## [Ge(C7H4O3)(OH)4]2- (solvent: water), octahedral, singlet, ligand bound by 1 carboxyl O and 1 phenolic O; ligand, in any protonation state: salicylate
ωB97M-V/SMD//B3LYP-D4 with no outer waters results
Wiberg bond order from Ge to the ligand's phenolic O: 0.45
Wiberg bond order from Ge to the ligand's carboxyl O: 0.42
lowest Wiberg bond order from Ge to hydroxide: 0.57
highest Wiberg bond order from Ge to hydroxide: 0.59